Crystal & Space group & Case & Theory & Remark & Result \\
\hline
ordered BaSe$_{0.75}$S$_{0.25}$ & I4/mmm & temperature: 300, grain: 20, mass of: S, mass: 79.9 & Boltzmann equation in r2SCAN+rVV10, with S's mass set to 79.9 & - & orientation-averaged phonon thermal conductivity at 300 K from the Boltzmann transport equation using r²SCAN and a modified mass for one element 6.57 W m⁻¹ K⁻¹; lattice thermal conductivity along the most conductive direction at 300 K (BTE, r2SCAN, atomic mass of one element changed) 6.68 W m⁻¹ K⁻¹; r2SCAN BTE phonon thermal conductivity κ$_{ph}$ in the direction of poorest heat conduction at 300 K, with one element assigned a different mass 6.34 W m⁻¹ K⁻¹; ratio of maximum to minimum directional lattice thermal conductivity at 300 K from the Boltzmann transport equation with r2SCAN and an altered atomic mass for one element 1.05; κ$_{lat}$ (avg., isotopically pure, 300 K, r2SCAN-BTE, mass of one element modified) 6.67 W m⁻¹ K⁻¹; mean phonon Γ/ω at 300 K (r2SCAN BTE, atomic mass of one species altered) 1.10 % \\
AlLa$_{3}$O$_{6}$ & Cmc2$_{1}$ & temperature: 300, mass of: Al, mass: 114.8 & Boltzmann equation in r2SCAN, with Al's mass set to 114.8 & - & orientation-averaged phonon thermal conductivity at 300 K from the Boltzmann transport equation using r²SCAN and a modified mass for one element 2.79 W m⁻¹ K⁻¹; lattice thermal conductivity along the most conductive direction at 300 K (BTE, r2SCAN, atomic mass of one element changed) 3.45 W m⁻¹ K⁻¹; r2SCAN BTE phonon thermal conductivity κ$_{ph}$ in the direction of poorest heat conduction at 300 K, with one element assigned a different mass 2.18 W m⁻¹ K⁻¹; ratio of maximum to minimum directional lattice thermal conductivity at 300 K from the Boltzmann transport equation with r2SCAN and an altered atomic mass for one element 1.58; κ$_{lat}$ (avg., isotopically pure, 300 K, r2SCAN-BTE, mass of one element modified) 2.79 W m⁻¹ K⁻¹; mean phonon Γ/ω at 300 K (r2SCAN BTE, atomic mass of one species altered) 2.60 % \\
LuLiTeS & P3m1 & temperature: 300, mass of: Li, mass: 107.9 & Boltzmann equation in r2SCAN+rVV10, with Li's mass set to 107.9 & - & orientation-averaged phonon thermal conductivity at 300 K from the Boltzmann transport equation using r²SCAN and a modified mass for one element 3.43 W m⁻¹ K⁻¹; lattice thermal conductivity along the most conductive direction at 300 K (BTE, r2SCAN, atomic mass of one element changed) 4.13 W m⁻¹ K⁻¹; r2SCAN BTE phonon thermal conductivity κ$_{ph}$ in the direction of poorest heat conduction at 300 K, with one element assigned a different mass 2.03 W m⁻¹ K⁻¹; ratio of maximum to minimum directional lattice thermal conductivity at 300 K from the Boltzmann transport equation with r2SCAN and an altered atomic mass for one element 2.03; κ$_{lat}$ (avg., isotopically pure, 300 K, r2SCAN-BTE, mass of one element modified) 3.50 W m⁻¹ K⁻¹; mean phonon Γ/ω at 300 K (r2SCAN BTE, atomic mass of one species altered) 1.91 % \\
CdCu$_{2}$GeSe$_{2}$S$_{2}$ & Pmn2$_{1}$ & temperature: 300, mass of: Cd, mass: 65.4 & Boltzmann equation in r2SCAN, with Cd's mass set to 65.4 & - & orientation-averaged phonon thermal conductivity at 300 K from the Boltzmann transport equation using r²SCAN and a modified mass for one element 3.41 W m⁻¹ K⁻¹; lattice thermal conductivity along the most conductive direction at 300 K (BTE, r2SCAN, atomic mass of one element changed) 3.70 W m⁻¹ K⁻¹; r2SCAN BTE phonon thermal conductivity κ$_{ph}$ in the direction of poorest heat conduction at 300 K, with one element assigned a different mass 2.83 W m⁻¹ K⁻¹; ratio of maximum to minimum directional lattice thermal conductivity at 300 K from the Boltzmann transport equation with r2SCAN and an altered atomic mass for one element 1.31; κ$_{lat}$ (avg., isotopically pure, 300 K, r2SCAN-BTE, mass of one element modified) 3.43 W m⁻¹ K⁻¹; mean phonon Γ/ω at 300 K (r2SCAN BTE, atomic mass of one species altered) 2.89 % \\
InHgAsSe & R3m & temperature: 300, grain: 20, mass of: Hg, mass: 112.4 & Boltzmann equation in r2SCAN+rVV10, with Hg's mass set to 112.4 & without scattering by electrons & orientation-averaged phonon thermal conductivity at 300 K from the Boltzmann transport equation using r²SCAN and a modified mass for one element 1.74 W m⁻¹ K⁻¹; lattice thermal conductivity along the most conductive direction at 300 K (BTE, r2SCAN, atomic mass of one element changed) 1.89 W m⁻¹ K⁻¹; r2SCAN BTE phonon thermal conductivity κ$_{ph}$ in the direction of poorest heat conduction at 300 K, with one element assigned a different mass 1.43 W m⁻¹ K⁻¹; ratio of maximum to minimum directional lattice thermal conductivity at 300 K from the Boltzmann transport equation with r2SCAN and an altered atomic mass for one element 1.32; κ$_{lat}$ (avg., isotopically pure, 300 K, r2SCAN-BTE, mass of one element modified) 1.74 W m⁻¹ K⁻¹; a-axis lattice thermal conductivity κ$_{lat}$ at 300 K with mass substitution on one element (r2SCAN, phonon BTE) 1.89 W m⁻¹ K⁻¹ \\
MoAl$_{2}$O$_{6}$ & P4$_{2}$/mnm & temperature: 300, mass of: Al, mass: 69.7 & Boltzmann equation in r2SCAN, with Al's mass set to 69.7 & - & orientation-averaged phonon thermal conductivity at 300 K from the Boltzmann transport equation using r²SCAN and a modified mass for one element 10.77 W m⁻¹ K⁻¹; lattice thermal conductivity along the most conductive direction at 300 K (BTE, r2SCAN, atomic mass of one element changed) 10.96 W m⁻¹ K⁻¹; r2SCAN BTE phonon thermal conductivity κ$_{ph}$ in the direction of poorest heat conduction at 300 K, with one element assigned a different mass 10.37 W m⁻¹ K⁻¹; ratio of maximum to minimum directional lattice thermal conductivity at 300 K from the Boltzmann transport equation with r2SCAN and an altered atomic mass for one element 1.06; κ$_{lat}$ (avg., isotopically pure, 300 K, r2SCAN-BTE, mass of one element modified) 10.85 W m⁻¹ K⁻¹; mean phonon Γ/ω at 300 K (r2SCAN BTE, atomic mass of one species altered) 2.39 % \\
InZn$_{2}$AgTe$_{4}$ & I-42m & temperature: 300, mass of: In, mass: 27.0 & Boltzmann equation in r2SCAN, with In's mass set to 27 & - & orientation-averaged phonon thermal conductivity at 300 K from the Boltzmann transport equation using r²SCAN and a modified mass for one element 3.73 W m⁻¹ K⁻¹; lattice thermal conductivity along the most conductive direction at 300 K (BTE, r2SCAN, atomic mass of one element changed) 3.83 W m⁻¹ K⁻¹; r2SCAN BTE phonon thermal conductivity κ$_{ph}$ in the direction of poorest heat conduction at 300 K, with one element assigned a different mass 3.52 W m⁻¹ K⁻¹; ratio of maximum to minimum directional lattice thermal conductivity at 300 K from the Boltzmann transport equation with r2SCAN and an altered atomic mass for one element 1.09; κ$_{lat}$ (avg., isotopically pure, 300 K, r2SCAN-BTE, mass of one element modified) 3.77 W m⁻¹ K⁻¹; mean phonon Γ/ω at 300 K (r2SCAN BTE, atomic mass of one species altered) 1.53 % \\
BiGeTe$_{3}$ & P-31m & temperature: 300, mass of: Ge, mass: 184.0 & Boltzmann equation in r2SCAN+D4, with Ge's mass set to 184 & - & orientation-averaged phonon thermal conductivity at 300 K from the Boltzmann transport equation using r²SCAN and a modified mass for one element 1.98 W m⁻¹ K⁻¹; lattice thermal conductivity along the most conductive direction at 300 K (BTE, r2SCAN, atomic mass of one element changed) 2.63 W m⁻¹ K⁻¹; r2SCAN BTE phonon thermal conductivity κ$_{ph}$ in the direction of poorest heat conduction at 300 K, with one element assigned a different mass 0.69 W m⁻¹ K⁻¹; ratio of maximum to minimum directional lattice thermal conductivity at 300 K from the Boltzmann transport equation with r2SCAN and an altered atomic mass for one element 3.80; κ$_{lat}$ (avg., isotopically pure, 300 K, r2SCAN-BTE, mass of one element modified) 2.00 W m⁻¹ K⁻¹; mean phonon Γ/ω at 300 K (r2SCAN BTE, atomic mass of one species altered) 1.58 % \\
wolframite-type nickel tungsten oxide & - & temperature: 300, mass of: W, mass: 58.7 & Boltzmann equation in r2SCAN, with W's mass set to 58.7 & without scattering by spins & orientation-averaged phonon thermal conductivity at 300 K from the Boltzmann transport equation using r²SCAN and a modified mass for one element 10.89 W m⁻¹ K⁻¹; lattice thermal conductivity along the most conductive direction at 300 K (BTE, r2SCAN, atomic mass of one element changed) 14.29 W m⁻¹ K⁻¹; r2SCAN BTE phonon thermal conductivity κ$_{ph}$ in the direction of poorest heat conduction at 300 K, with one element assigned a different mass 8.62 W m⁻¹ K⁻¹; ratio of maximum to minimum directional lattice thermal conductivity at 300 K from the Boltzmann transport equation with r2SCAN and an altered atomic mass for one element 1.66; κ$_{lat}$ (avg., isotopically pure, 300 K, r2SCAN-BTE, mass of one element modified) 11.01 W m⁻¹ K⁻¹; a-axis lattice thermal conductivity κ$_{lat}$ at 300 K with mass substitution on one element (r2SCAN, phonon BTE) 9.82 W m⁻¹ K⁻¹ \\
CuGaTeS & Cc & temperature: 300, mass of: Ga, mass: 27.0 & Boltzmann equation in r2SCAN, with Ga's mass set to 27 & - & orientation-averaged phonon thermal conductivity at 300 K from the Boltzmann transport equation using r²SCAN and a modified mass for one element 7.02 W m⁻¹ K⁻¹; lattice thermal conductivity along the most conductive direction at 300 K (BTE, r2SCAN, atomic mass of one element changed) 7.99 W m⁻¹ K⁻¹; r2SCAN BTE phonon thermal conductivity κ$_{ph}$ in the direction of poorest heat conduction at 300 K, with one element assigned a different mass 5.96 W m⁻¹ K⁻¹; ratio of maximum to minimum directional lattice thermal conductivity at 300 K from the Boltzmann transport equation with r2SCAN and an altered atomic mass for one element 1.34; κ$_{lat}$ (avg., isotopically pure, 300 K, r2SCAN-BTE, mass of one element modified) 7.11 W m⁻¹ K⁻¹; mean phonon Γ/ω at 300 K (r2SCAN BTE, atomic mass of one species altered) 2.01 % \\
Mg2TeSe & R3m & temperature: 300, mass of: Mg, mass: 112.4 & Boltzmann equation in r2SCAN+rVV10, with Mg's mass set to 112.4 & - & orientation-averaged phonon thermal conductivity at 300 K from the Boltzmann transport equation using r²SCAN and a modified mass for one element 7.27 W m⁻¹ K⁻¹; lattice thermal conductivity along the most conductive direction at 300 K (BTE, r2SCAN, atomic mass of one element changed) 7.54 W m⁻¹ K⁻¹; r2SCAN BTE phonon thermal conductivity κ$_{ph}$ in the direction of poorest heat conduction at 300 K, with one element assigned a different mass 6.73 W m⁻¹ K⁻¹; ratio of maximum to minimum directional lattice thermal conductivity at 300 K from the Boltzmann transport equation with r2SCAN and an altered atomic mass for one element 1.12; κ$_{lat}$ (avg., isotopically pure, 300 K, r2SCAN-BTE, mass of one element modified) 7.59 W m⁻¹ K⁻¹; mean phonon Γ/ω at 300 K (r2SCAN BTE, atomic mass of one species altered) 1.30 % \\
InMgCuTe$_{3}$ & Cm & temperature: 300, mass of: Te, mass: 32.1 & Boltzmann equation in r2SCAN, with Te's mass set to 32.1 & - & orientation-averaged phonon thermal conductivity at 300 K from the Boltzmann transport equation using r²SCAN and a modified mass for one element 6.97 W m⁻¹ K⁻¹; lattice thermal conductivity along the most conductive direction at 300 K (BTE, r2SCAN, atomic mass of one element changed) 8.42 W m⁻¹ K⁻¹; r2SCAN BTE phonon thermal conductivity κ$_{ph}$ in the direction of poorest heat conduction at 300 K, with one element assigned a different mass 5.98 W m⁻¹ K⁻¹; ratio of maximum to minimum directional lattice thermal conductivity at 300 K from the Boltzmann transport equation with r2SCAN and an altered atomic mass for one element 1.41; κ$_{lat}$ (avg., isotopically pure, 300 K, r2SCAN-BTE, mass of one element modified) 7.03 W m⁻¹ K⁻¹; mean phonon Γ/ω at 300 K (r2SCAN BTE, atomic mass of one species altered) 1.97 % \\
ordered Mg$_{0.5}$Zn$_{0.5}$O & Pna2$_{1}$ & temperature: 300, grain: 20, mass of: Mg, mass: 65.4 & Boltzmann equation in r2SCAN, with Mg's mass set to 65.4 & - & orientation-averaged phonon thermal conductivity at 300 K from the Boltzmann transport equation using r²SCAN and a modified mass for one element 42.08 W m⁻¹ K⁻¹; lattice thermal conductivity along the most conductive direction at 300 K (BTE, r2SCAN, atomic mass of one element changed) 44.95 W m⁻¹ K⁻¹; r2SCAN BTE phonon thermal conductivity κ$_{ph}$ in the direction of poorest heat conduction at 300 K, with one element assigned a different mass 40.02 W m⁻¹ K⁻¹; ratio of maximum to minimum directional lattice thermal conductivity at 300 K from the Boltzmann transport equation with r2SCAN and an altered atomic mass for one element 1.12; κ$_{lat}$ (avg., isotopically pure, 300 K, r2SCAN-BTE, mass of one element modified) 47.56 W m⁻¹ K⁻¹; mean phonon Γ/ω at 300 K (r2SCAN BTE, atomic mass of one species altered) 0.72 % \\
Zn2GeS4 & I-42m & temperature: 300, mass of: S, mass: 79.0 & Boltzmann equation in r2SCAN+rVV10, with S's mass set to 79 & - & orientation-averaged phonon thermal conductivity at 300 K from the Boltzmann transport equation using r²SCAN and a modified mass for one element 9.03 W m⁻¹ K⁻¹; lattice thermal conductivity along the most conductive direction at 300 K (BTE, r2SCAN, atomic mass of one element changed) 12.65 W m⁻¹ K⁻¹; r2SCAN BTE phonon thermal conductivity κ$_{ph}$ in the direction of poorest heat conduction at 300 K, with one element assigned a different mass 7.22 W m⁻¹ K⁻¹; ratio of maximum to minimum directional lattice thermal conductivity at 300 K from the Boltzmann transport equation with r2SCAN and an altered atomic mass for one element 1.75; κ$_{lat}$ (avg., isotopically pure, 300 K, r2SCAN-BTE, mass of one element modified) 9.24 W m⁻¹ K⁻¹; mean phonon Γ/ω at 300 K (r2SCAN BTE, atomic mass of one species altered) 0.84 % \\
TiBi$_{2}$O$_{5}$ & Cmc2$_{1}$ & temperature: 300, mass of: Bi, mass: 47.9 & Boltzmann equation in r2SCAN, with Bi's mass set to 47.9 & - & orientation-averaged phonon thermal conductivity at 300 K from the Boltzmann transport equation using r²SCAN and a modified mass for one element 1.74 W m⁻¹ K⁻¹; lattice thermal conductivity along the most conductive direction at 300 K (BTE, r2SCAN, atomic mass of one element changed) 1.92 W m⁻¹ K⁻¹; r2SCAN BTE phonon thermal conductivity κ$_{ph}$ in the direction of poorest heat conduction at 300 K, with one element assigned a different mass 1.58 W m⁻¹ K⁻¹; ratio of maximum to minimum directional lattice thermal conductivity at 300 K from the Boltzmann transport equation with r2SCAN and an altered atomic mass for one element 1.21; κ$_{lat}$ (avg., isotopically pure, 300 K, r2SCAN-BTE, mass of one element modified) 1.74 W m⁻¹ K⁻¹; mean phonon Γ/ω at 300 K (r2SCAN BTE, atomic mass of one species altered) 6.89 % \\
Ga$_{2}$ZnGeN$_{4}$ & Pmn2$_{1}$ & temperature: 300, grain: 20, mass of: Ga, mass: 28.1 & Boltzmann equation in r2SCAN, with Ga's mass set to 28.1 & - & orientation-averaged phonon thermal conductivity at 300 K from the Boltzmann transport equation using r²SCAN and a modified mass for one element 72.58 W m⁻¹ K⁻¹; lattice thermal conductivity along the most conductive direction at 300 K (BTE, r2SCAN, atomic mass of one element changed) 77.97 W m⁻¹ K⁻¹; r2SCAN BTE phonon thermal conductivity κ$_{ph}$ in the direction of poorest heat conduction at 300 K, with one element assigned a different mass 67.06 W m⁻¹ K⁻¹; ratio of maximum to minimum directional lattice thermal conductivity at 300 K from the Boltzmann transport equation with r2SCAN and an altered atomic mass for one element 1.16; κ$_{lat}$ (avg., isotopically pure, 300 K, r2SCAN-BTE, mass of one element modified) 77.79 W m⁻¹ K⁻¹; mean phonon Γ/ω at 300 K (r2SCAN BTE, atomic mass of one species altered) 0.50 % \\
GaMg$_{2}$SbO$_{6}$ & R3 & temperature: 300, mass of: Mg, mass: 96.0 & Boltzmann equation in r2SCAN, with Mg's mass set to 96 & - & orientation-averaged phonon thermal conductivity at 300 K from the Boltzmann transport equation using r²SCAN and a modified mass for one element 9.90 W m⁻¹ K⁻¹; lattice thermal conductivity along the most conductive direction at 300 K (BTE, r2SCAN, atomic mass of one element changed) 10.04 W m⁻¹ K⁻¹; r2SCAN BTE phonon thermal conductivity κ$_{ph}$ in the direction of poorest heat conduction at 300 K, with one element assigned a different mass 9.61 W m⁻¹ K⁻¹; ratio of maximum to minimum directional lattice thermal conductivity at 300 K from the Boltzmann transport equation with r2SCAN and an altered atomic mass for one element 1.05; κ$_{lat}$ (avg., isotopically pure, 300 K, r2SCAN-BTE, mass of one element modified) 10.14 W m⁻¹ K⁻¹; mean phonon Γ/ω at 300 K (r2SCAN BTE, atomic mass of one species altered) 1.61 % \\
YTa3O9 & P21/m & temperature: 300, mass of: Y, mass: 10.0 & Boltzmann equation in r2SCAN, with Y's mass set to 10 & - & orientation-averaged phonon thermal conductivity at 300 K from the Boltzmann transport equation using r²SCAN and a modified mass for one element 7.26 W m⁻¹ K⁻¹; lattice thermal conductivity along the most conductive direction at 300 K (BTE, r2SCAN, atomic mass of one element changed) 11.35 W m⁻¹ K⁻¹; r2SCAN BTE phonon thermal conductivity κ$_{ph}$ in the direction of poorest heat conduction at 300 K, with one element assigned a different mass 4.38 W m⁻¹ K⁻¹; ratio of maximum to minimum directional lattice thermal conductivity at 300 K from the Boltzmann transport equation with r2SCAN and an altered atomic mass for one element 2.59; κ$_{lat}$ (avg., isotopically pure, 300 K, r2SCAN-BTE, mass of one element modified) 7.26 W m⁻¹ K⁻¹; mean phonon Γ/ω at 300 K (r2SCAN BTE, atomic mass of one species altered) 2.17 % \\
stannite Cu2ZnSiTe4 & I-42m & temperature: 300, grain: 1, mass of: Te, mass: 31.0 & Boltzmann equation in r2SCAN, with Te's mass set to 31 & - & orientation-averaged phonon thermal conductivity at 300 K from the Boltzmann transport equation using r²SCAN and a modified mass for one element 10.20 W m⁻¹ K⁻¹; lattice thermal conductivity along the most conductive direction at 300 K (BTE, r2SCAN, atomic mass of one element changed) 10.87 W m⁻¹ K⁻¹; r2SCAN BTE phonon thermal conductivity κ$_{ph}$ in the direction of poorest heat conduction at 300 K, with one element assigned a different mass 8.87 W m⁻¹ K⁻¹; ratio of maximum to minimum directional lattice thermal conductivity at 300 K from the Boltzmann transport equation with r2SCAN and an altered atomic mass for one element 1.23; κ$_{lat}$ (avg., isotopically pure, 300 K, r2SCAN-BTE, mass of one element modified) 10.49 W m⁻¹ K⁻¹; mean phonon Γ/ω at 300 K (r2SCAN BTE, atomic mass of one species altered) 1.95 % \\
InZnSbTe & R3m & temperature: 300, mass of: Sb, mass: 74.9 & Boltzmann equation in r2SCAN+rVV10, with Sb's mass set to 74.9 & - & orientation-averaged phonon thermal conductivity at 300 K from the Boltzmann transport equation using r²SCAN and a modified mass for one element 7.76 W m⁻¹ K⁻¹; lattice thermal conductivity along the most conductive direction at 300 K (BTE, r2SCAN, atomic mass of one element changed) 7.79 W m⁻¹ K⁻¹; r2SCAN BTE phonon thermal conductivity κ$_{ph}$ in the direction of poorest heat conduction at 300 K, with one element assigned a different mass 7.74 W m⁻¹ K⁻¹; ratio of maximum to minimum directional lattice thermal conductivity at 300 K from the Boltzmann transport equation with r2SCAN and an altered atomic mass for one element 1.01; κ$_{lat}$ (avg., isotopically pure, 300 K, r2SCAN-BTE, mass of one element modified) 7.88 W m⁻¹ K⁻¹; mean phonon Γ/ω at 300 K (r2SCAN BTE, atomic mass of one species altered) 1.62 % \\
MoHfN$_{2}$ & Pnma & temperature: 300, mass of: Hf, mass: 88.9 & Boltzmann equation in r2SCAN, with Hf's mass set to 88.9 & without scattering by electrons; metallic, and in good metals electrons carry most of the heat; the lattice part leaves out scattering by electrons, so may be too high & orientation-averaged phonon thermal conductivity at 300 K from the Boltzmann transport equation using r²SCAN and a modified mass for one element 15.93 W m⁻¹ K⁻¹; lattice thermal conductivity along the most conductive direction at 300 K (BTE, r2SCAN, atomic mass of one element changed) 21.22 W m⁻¹ K⁻¹; r2SCAN BTE phonon thermal conductivity κ$_{ph}$ in the direction of poorest heat conduction at 300 K, with one element assigned a different mass 13.08 W m⁻¹ K⁻¹; ratio of maximum to minimum directional lattice thermal conductivity at 300 K from the Boltzmann transport equation with r2SCAN and an altered atomic mass for one element 1.62; κ$_{lat}$ (avg., isotopically pure, 300 K, r2SCAN-BTE, mass of one element modified) 16.95 W m⁻¹ K⁻¹; a-axis lattice thermal conductivity κ$_{lat}$ at 300 K with mass substitution on one element (r2SCAN, phonon BTE) 13.50 W m⁻¹ K⁻¹ \\
SnBeP$_{2}$ & I-42d & temperature: 300, mass of: Be, mass: 112.4 & Boltzmann equation in r2SCAN, with Be's mass set to 112.4 & - & orientation-averaged phonon thermal conductivity at 300 K from the Boltzmann transport equation using r²SCAN and a modified mass for one element 50.30 W m⁻¹ K⁻¹; lattice thermal conductivity along the most conductive direction at 300 K (BTE, r2SCAN, atomic mass of one element changed) 50.95 W m⁻¹ K⁻¹; r2SCAN BTE phonon thermal conductivity κ$_{ph}$ in the direction of poorest heat conduction at 300 K, with one element assigned a different mass 49.00 W m⁻¹ K⁻¹; ratio of maximum to minimum directional lattice thermal conductivity at 300 K from the Boltzmann transport equation with r2SCAN and an altered atomic mass for one element 1.04; κ$_{lat}$ (avg., isotopically pure, 300 K, r2SCAN-BTE, mass of one element modified) 59.36 W m⁻¹ K⁻¹; mean phonon Γ/ω at 300 K (r2SCAN BTE, atomic mass of one species altered) 0.25 % \\
half-Heusler yttrium platinum antimonide & - & temperature: 300, mass of: Pt, mass: 58.7 & Boltzmann equation in r2SCAN, with Pt's mass set to 58.7 & - & orientation-averaged phonon thermal conductivity at 300 K from the Boltzmann transport equation using r²SCAN and a modified mass for one element 8.13 W m⁻¹ K⁻¹; lattice thermal conductivity along the most conductive direction at 300 K (BTE, r2SCAN, atomic mass of one element changed) 8.13 W m⁻¹ K⁻¹; r2SCAN BTE phonon thermal conductivity κ$_{ph}$ in the direction of poorest heat conduction at 300 K, with one element assigned a different mass 8.13 W m⁻¹ K⁻¹; ratio of maximum to minimum directional lattice thermal conductivity at 300 K from the Boltzmann transport equation with r2SCAN and an altered atomic mass for one element 1.00; κ$_{lat}$ (avg., isotopically pure, 300 K, r2SCAN-BTE, mass of one element modified) 8.16 W m⁻¹ K⁻¹; mean phonon Γ/ω at 300 K (r2SCAN BTE, atomic mass of one species altered) 1.14 % \\
ordered Mg$_{0.25}$Zn$_{0.75}$Se & P-43m & temperature: 300, mass of: Zn, mass: 112.4 & Boltzmann equation in r2SCAN+rVV10, with Zn's mass set to 112.4 & - & orientation-averaged phonon thermal conductivity at 300 K from the Boltzmann transport equation using r²SCAN and a modified mass for one element 8.87 W m⁻¹ K⁻¹; lattice thermal conductivity along the most conductive direction at 300 K (BTE, r2SCAN, atomic mass of one element changed) 8.87 W m⁻¹ K⁻¹; r2SCAN BTE phonon thermal conductivity κ$_{ph}$ in the direction of poorest heat conduction at 300 K, with one element assigned a different mass 8.87 W m⁻¹ K⁻¹; ratio of maximum to minimum directional lattice thermal conductivity at 300 K from the Boltzmann transport equation with r2SCAN and an altered atomic mass for one element 1.00; κ$_{lat}$ (avg., isotopically pure, 300 K, r2SCAN-BTE, mass of one element modified) 9.22 W m⁻¹ K⁻¹; mean phonon Γ/ω at 300 K (r2SCAN BTE, atomic mass of one species altered) 1.20 % \\
CuTaO3 & R-3c & temperature: 300, mass of: Cu, mass: 7.0 & Boltzmann equation in r2SCAN, with Cu's mass set to 7 & - & orientation-averaged phonon thermal conductivity at 300 K from the Boltzmann transport equation using r²SCAN and a modified mass for one element 6.35 W m⁻¹ K⁻¹; lattice thermal conductivity along the most conductive direction at 300 K (BTE, r2SCAN, atomic mass of one element changed) 6.97 W m⁻¹ K⁻¹; r2SCAN BTE phonon thermal conductivity κ$_{ph}$ in the direction of poorest heat conduction at 300 K, with one element assigned a different mass 6.04 W m⁻¹ K⁻¹; ratio of maximum to minimum directional lattice thermal conductivity at 300 K from the Boltzmann transport equation with r2SCAN and an altered atomic mass for one element 1.15; κ$_{lat}$ (avg., isotopically pure, 300 K, r2SCAN-BTE, mass of one element modified) 6.35 W m⁻¹ K⁻¹; mean phonon Γ/ω at 300 K (r2SCAN BTE, atomic mass of one species altered) 4.98 % \\
Li$_{2}$CaSiO$_{4}$ (lithium calcium orthosilicate) & I-42m & temperature: 300, mass of: Si, mass: 72.6 & Boltzmann equation in r2SCAN, with Si's mass set to 72.6 & - & orientation-averaged phonon thermal conductivity at 300 K from the Boltzmann transport equation using r²SCAN and a modified mass for one element 8.42 W m⁻¹ K⁻¹; lattice thermal conductivity along the most conductive direction at 300 K (BTE, r2SCAN, atomic mass of one element changed) 9.55 W m⁻¹ K⁻¹; r2SCAN BTE phonon thermal conductivity κ$_{ph}$ in the direction of poorest heat conduction at 300 K, with one element assigned a different mass 6.18 W m⁻¹ K⁻¹; ratio of maximum to minimum directional lattice thermal conductivity at 300 K from the Boltzmann transport equation with r2SCAN and an altered atomic mass for one element 1.55; κ$_{lat}$ (avg., isotopically pure, 300 K, r2SCAN-BTE, mass of one element modified) 8.58 W m⁻¹ K⁻¹; mean phonon Γ/ω at 300 K (r2SCAN BTE, atomic mass of one species altered) 1.70 % \\
ordered MgSiSb$_{1.5}$P$_{0.5}$ & C2 & temperature: 300, mass of: Si, mass: 72.6 & Boltzmann equation in r2SCAN, with Si's mass set to 72.6 & - & orientation-averaged phonon thermal conductivity at 300 K from the Boltzmann transport equation using r²SCAN and a modified mass for one element 10.12 W m⁻¹ K⁻¹; lattice thermal conductivity along the most conductive direction at 300 K (BTE, r2SCAN, atomic mass of one element changed) 10.76 W m⁻¹ K⁻¹; r2SCAN BTE phonon thermal conductivity κ$_{ph}$ in the direction of poorest heat conduction at 300 K, with one element assigned a different mass 9.47 W m⁻¹ K⁻¹; ratio of maximum to minimum directional lattice thermal conductivity at 300 K from the Boltzmann transport equation with r2SCAN and an altered atomic mass for one element 1.14; κ$_{lat}$ (avg., isotopically pure, 300 K, r2SCAN-BTE, mass of one element modified) 10.23 W m⁻¹ K⁻¹; mean phonon Γ/ω at 300 K (r2SCAN BTE, atomic mass of one species altered) 0.93 % \\
thortveitite (scandium pyrosilicate) & - & temperature: 300, mass of: Sc, mass: 175.0 & Boltzmann equation in r2SCAN, with Sc's mass set to 175 & - & orientation-averaged phonon thermal conductivity at 300 K from the Boltzmann transport equation using r²SCAN and a modified mass for one element 8.21 W m⁻¹ K⁻¹; lattice thermal conductivity along the most conductive direction at 300 K (BTE, r2SCAN, atomic mass of one element changed) 9.17 W m⁻¹ K⁻¹; r2SCAN BTE phonon thermal conductivity κ$_{ph}$ in the direction of poorest heat conduction at 300 K, with one element assigned a different mass 7.07 W m⁻¹ K⁻¹; ratio of maximum to minimum directional lattice thermal conductivity at 300 K from the Boltzmann transport equation with r2SCAN and an altered atomic mass for one element 1.30; κ$_{lat}$ (avg., isotopically pure, 300 K, r2SCAN-BTE, mass of one element modified) 8.23 W m⁻¹ K⁻¹; mean phonon Γ/ω at 300 K (r2SCAN BTE, atomic mass of one species altered) 1.72 % \\
Cs2Pt3Se4 & Fmmm & temperature: 300, mass of: Cs, mass: 300.0 & Boltzmann equation in r2SCAN, with Cs's mass set to 300 & - & orientation-averaged phonon thermal conductivity at 300 K from the Boltzmann transport equation using r²SCAN and a modified mass for one element 1.64 W m⁻¹ K⁻¹; lattice thermal conductivity along the most conductive direction at 300 K (BTE, r2SCAN, atomic mass of one element changed) 2.44 W m⁻¹ K⁻¹; r2SCAN BTE phonon thermal conductivity κ$_{ph}$ in the direction of poorest heat conduction at 300 K, with one element assigned a different mass 0.26 W m⁻¹ K⁻¹; ratio of maximum to minimum directional lattice thermal conductivity at 300 K from the Boltzmann transport equation with r2SCAN and an altered atomic mass for one element 9.53; κ$_{lat}$ (avg., isotopically pure, 300 K, r2SCAN-BTE, mass of one element modified) 1.66 W m⁻¹ K⁻¹; mean phonon Γ/ω at 300 K (r2SCAN BTE, atomic mass of one species altered) 1.43 % \\
ordered GaSb$_{0.75}$P$_{0.25}$ & P-43m & temperature: 300, mass of: P, mass: 121.8 & Boltzmann equation in r2SCAN+rVV10, with P's mass set to 121.8 & - & orientation-averaged phonon thermal conductivity at 300 K from the Boltzmann transport equation using r²SCAN and a modified mass for one element 27.59 W m⁻¹ K⁻¹; lattice thermal conductivity along the most conductive direction at 300 K (BTE, r2SCAN, atomic mass of one element changed) 27.59 W m⁻¹ K⁻¹; r2SCAN BTE phonon thermal conductivity κ$_{ph}$ in the direction of poorest heat conduction at 300 K, with one element assigned a different mass 27.59 W m⁻¹ K⁻¹; ratio of maximum to minimum directional lattice thermal conductivity at 300 K from the Boltzmann transport equation with r2SCAN and an altered atomic mass for one element 1.00; κ$_{lat}$ (avg., isotopically pure, 300 K, r2SCAN-BTE, mass of one element modified) 28.07 W m⁻¹ K⁻¹; mean phonon Γ/ω at 300 K (r2SCAN BTE, atomic mass of one species altered) 0.51 % \\
Al$_{2}$Si$_{2}$O$_{7}$ & P2$_{1}$/c & temperature: 300, mass of: Al, mass: 114.8 & Boltzmann equation in r2SCAN, with Al's mass set to 114.8 & - & orientation-averaged phonon thermal conductivity at 300 K from the Boltzmann transport equation using r²SCAN and a modified mass for one element 14.98 W m⁻¹ K⁻¹; lattice thermal conductivity along the most conductive direction at 300 K (BTE, r2SCAN, atomic mass of one element changed) 17.64 W m⁻¹ K⁻¹; r2SCAN BTE phonon thermal conductivity κ$_{ph}$ in the direction of poorest heat conduction at 300 K, with one element assigned a different mass 12.79 W m⁻¹ K⁻¹; ratio of maximum to minimum directional lattice thermal conductivity at 300 K from the Boltzmann transport equation with r2SCAN and an altered atomic mass for one element 1.38; κ$_{lat}$ (avg., isotopically pure, 300 K, r2SCAN-BTE, mass of one element modified) 14.99 W m⁻¹ K⁻¹; mean phonon Γ/ω at 300 K (r2SCAN BTE, atomic mass of one species altered) 1.14 % \\
ZnWO$_{4}$ (zinc tungsten oxide) & P2/c & temperature: 300, mass of: Zn, mass: 183.8 & Boltzmann equation in r2SCAN, with Zn's mass set to 183.8 & - & orientation-averaged phonon thermal conductivity at 300 K from the Boltzmann transport equation using r²SCAN and a modified mass for one element 3.93 W m⁻¹ K⁻¹; lattice thermal conductivity along the most conductive direction at 300 K (BTE, r2SCAN, atomic mass of one element changed) 5.84 W m⁻¹ K⁻¹; r2SCAN BTE phonon thermal conductivity κ$_{ph}$ in the direction of poorest heat conduction at 300 K, with one element assigned a different mass 2.22 W m⁻¹ K⁻¹; ratio of maximum to minimum directional lattice thermal conductivity at 300 K from the Boltzmann transport equation with r2SCAN and an altered atomic mass for one element 2.63; κ$_{lat}$ (avg., isotopically pure, 300 K, r2SCAN-BTE, mass of one element modified) 3.99 W m⁻¹ K⁻¹; mean phonon Γ/ω at 300 K (r2SCAN BTE, atomic mass of one species altered) 2.23 % \\